{"compound": "Si₄O₅N₂ on (001) silicon", "system": "O atom (bonded to 2 Si at 1.62 to 1.64 Å with an angle of 136°; 2.7 Å from the defect's centre; 0.1 Å into the Si from the interface) at interstitial O (charge 0; 0.5 Å into the Si from the interface) in a stack", "method": "hybrid DFT (HSE06)", "remark": "one small model of the interface", "q_IAO(O) in the ground state [e]": -0.91}
{"compound": "amorphous Al2O3 on amorphous SiO2", "system": "O atom (bonded to 3 Si at 1.70 to 1.81 Å; 3.6 Å from the defect's centre; 3.6 Å into the amorphous SiO2 from the interface) at an O vacancy (charge +2; 2.9 Å into the amorphous SiO2 from the interface) in a stack", "method": "hybrid DFT (HSE06)", "remark": "one small model of the interface", "q_IAO(O) in the ground state [e]": -0.85}
{"compound": "SiO₂/Si₃N₄ stack", "system": "O atom (bonded to 3 Si at 1.74 to 1.96 Å; 4.2 Å from the defect's centre; 1.8 Å into the amorphous SiO2 from the interface) at an O vacancy (charge +2; 5.1 Å into the amorphous SiO2 from the interface) in a stack", "method": "hybrid DFT (HSE06)", "remark": "one small model of the interface", "q_IAO(O) in the ground state [e]": -0.84}
{"compound": "Hf0.5Zr0.5O2/SiO2 on Si(001)", "system": "O atom (bonded to 3 Si at 1.77 to 1.82 Å; 4.4 Å from the defect's centre; at the Si/SiO2 interface at the channel's lower face) at an O vacancy (charge +2; 2.3 Å into the amorphous SiO2 from the SiO2/Hf0.5Zr0.5O2 interface nearest the channel's lower face) in a stack", "method": "hybrid DFT (HSE06)", "remark": "one small model of the interface; includes a wider rearrangement of the stack; atoms move off their sites", "q_IAO(O) in the ground state [e]": -0.84}
{"compound": "a-Al₂O₃ on a-InGaZn₄O₇", "system": "O atom (bonded to 1 H at 0.99 Å and 2 Al at 1.78 to 1.85 Å; bonded to the added H; 2.4 Å into the amorphous Al2O3 from the interface) at an O vacancy with added H (charge +3; 2.6 Å into the amorphous Al2O3 from the interface) in a stack", "method": "hybrid DFT (HSE06)", "remark": "one small model of the interface; includes a wider rearrangement of the stack; atoms move off their sites; the passivant doesn't stay bonded at the defect", "q_IAO(O) in the ground state [e]": -0.79}
{"compound": "monoclinic HfO₂(001) film on an amorphous SiO₂ substrate", "system": "O atom (bonded to 2 Si at 1.62 to 1.65 Å with an angle of 119°; 5.2 Å from the defect's centre; 1.2 Å into the amorphous SiO2 from the interface) at an O vacancy (charge -2; 2.5 Å into the monoclinic HfO2 from the interface) in a stack", "method": "hybrid DFT (HSE06)", "remark": "one small model of the interface", "q_IAO(O) in the ground state [e]": -0.93}
{"compound": "HfO₂/SiO₂ (IL)/Si(110)", "system": "O atom (bonded to 3 Hf at 2.05 to 2.19 Å; 2.6 Å from the defect's centre; 1.0 Å into the amorphous HfO2 from the SiO2/HfO2 interface nearest the channel's upper face) at an O vacancy (charge +2; 1.5 Å into the amorphous HfO2 from the SiO2/HfO2 interface nearest the channel's upper face) in a stack", "method": "hybrid DFT (HSE06)", "remark": "one small model of the interface", "q_IAO(O) in the ground state [e]": -0.78}
{"compound": "GeO₂ on (001) germanium", "system": "O atom (bonded to 3 Ge at 1.92 to 2.02 Å; 2.0 Å from the defect's centre; 4.9 Å into the amorphous GeO2 from the interface) at a Ge dangling bond (backed by three O) (charge +1; 4.4 Å into the amorphous GeO2 from the interface) in a stack", "method": "hybrid DFT (HSE06)", "remark": "one small model of the interface; atoms move off their sites", "q_IAO(O) in the ground state [e]": -0.78}
{"compound": "As-terminated GaAs(001)/Al₂O₃ heterostructure", "system": "O atom (bonded to 3 Al at 1.75 to 1.85 Å; 3.1 Å from the defect's centre; 1.9 Å into the amorphous Al2O3 from the interface) at an As dangling bond (backed by two Ga and one As) (charge -1; 0.7 Å into the GaAs from the interface) in a stack", "method": "hybrid DFT (HSE06)", "remark": "one small model of the interface", "q_IAO(O) in the ground state [e]": -0.88}
{"compound": "a-ZrO₂ on a-Al₂O₃", "system": "O atom (bonded to 2 Zr at 1.98 to 2.03 Å with an angle of 139°; 5.3 Å from the defect's centre; 5.2 Å into the amorphous ZrO2 from the other interface) at an O vacancy (charge +1; spin moment 1 μB; 1.8 Å into the amorphous ZrO2 from the interface) in a stack", "method": "hybrid DFT (HSE06)", "remark": "one small model of the interface", "q_IAO(O) in the ground state [e]": -0.77}
{"compound": "N-incorporated SiO₂ on the polar surfaces of 4H-SiC", "system": "O atom (bonded to 2 Si at 1.61 to 1.68 Å with an angle of 125°; 2.5 Å from the defect's centre; 0.9 Å into the amorphous SiO2 from the interface at the Si face (0001) of 4H-SiC) at an O vacancy with added H (charge +1; 0.8 Å into the amorphous SiO2 from the interface at the Si face (0001) of 4H-SiC) in a stack", "method": "hybrid DFT (HSE06)", "remark": "one small model of the interface; a lower structure may be missing", "q_IAO(O) in the ground state [e]": -0.87}
{"compound": "amorphous HfO2 on amorphous In3GaZn2O8", "system": "O atom (bonded to 2 Hf at 2.00 to 2.06 Å and 1 Zn at 2.01 Å; 1.0 Å from the defect's centre; 0.9 Å into the amorphous HfO2 from the interface) at an O vacancy (charge +2; 0.1 Å into the amorphous HfO2 from the interface) in a stack", "method": "hybrid DFT (HSE06)", "remark": "one small model of the interface; includes a wider rearrangement of the stack; atoms move off their sites", "q_IAO(O) in the ground state [e]": -0.90}
{"compound": "a-HfO₂ on a-In₂O₃", "system": "O atom (bonded to 1 N at 1.31 Å and 2 In at 2.26 to 2.34 Å; bonded to the added N; 1.7 Å into the amorphous In2O3 from the interface) at an O vacancy with 2 N in place of 2 O beside it (charge +5; spin moment 1 μB; 0.7 Å into the amorphous In2O3 from the interface) in a stack", "method": "hybrid DFT (HSE06)", "remark": "one small model of the interface; includes a wider rearrangement of the stack; an unsure alignment; atoms move off their sites; the defect has rebonded away from its first site", "q_IAO(O) in the ground state [e]": -0.43}
{"compound": "amorphous HfO2 on monolayer WS2", "system": "O atom (bonded to 1 H at 0.96 Å and 2 Hf at 2.09 to 2.26 Å; bonded to the added H; 1.3 Å into the amorphous HfO2 from the interface) at interstitial H (charge +1; 0.5 Å into the amorphous HfO2 from the interface) in a stack", "method": "HSE06 on HSE06+D3(BJ) geometries", "remark": "one small model of the interface", "q_IAO(O) in the ground state [e]": -0.77}
{"compound": "orthorhombic Hf₀.₅Zr₀.₅O₂(100)/amorphous SiO₂ stack", "system": "O atom (bonded to 3 Si at 1.80 to 1.86 Å; 4.7 Å from the defect's centre; 4.7 Å into the amorphous SiO2 from the other interface) at an O vacancy (charge +2; 4.6 Å into the amorphous SiO2 from the interface) in a stack", "method": "hybrid DFT (HSE06)", "remark": "one small model of the interface; the alloy is an ordered stand-in; atoms move off their sites", "q_IAO(O) in the ground state [e]": -0.84}